Calculated properties

Compound & Case & Functional & Remark & Log10 of the uptake rate on Ru(0001) over that on SiOCH (250 °C) & Log10 of the uptake rate on Ru(0001) over that on SiOCH (350 °C) \\
\hline
bare Ru(0001) against SiOCH (modelled by methylated amorphous SiO2 with 2.8 Si-CH3 and 1.4 OH per nm²) & initial uptake of bis(ethylcyclopentadienyl)ruthenium after the inhibitor methoxytrimethylsilane (100 Pa; a layer with a one-molecule gap in each cell wherever it stays), precursor pressure of 10 Pa & transition-state theory on rev-vdW-DF2//r2SCAN+rVV10 (no better than guessing on published processes) & this method missed its lab check on sticking probabilities; first steps on ideal surfaces, not a film's selectivity; one patch of a glass that a learned potential made; the slab may have a lower form; this approach missed its lab check on selectivity; uptake on Ru(0001) is rough; uptake on SiOCH may be too high & 13.6 & 10.7 \\